Computed values

WC gives a neutral In vacancy in CuPt-ordered InGaAs2 (R3m) (28-atom cell, from the pure elements) (remark: doubtful: it includes the strain energy of another functional's geometry) a formation enthalpy of 3.0 eV.
DFT-LDA gives ordered Ge1.5Si1.5N4 (R-3m, No. 166) an E_form of -1.0 eV/atom.
GGA-PBE gives the point defect Se_P in B4P3N (P-43m, No. 215) (on 1 of 12 sublattice sites) an energy of substitution of 2.3 eV.
GGA-PBE gives an atomically thin sheet of PdTa2S3Te3 a mean NN distance of 2.526 angstrom, a thickness between the outermost atoms of 4.143 angstrom, a unit cell dimension a of 3.391 angstrom, a b-axis length of 19.08 angstrom and a mean nearest-neighbour (NN) distance of tellurium for a coordination number of 3 of 2.819 angstrom.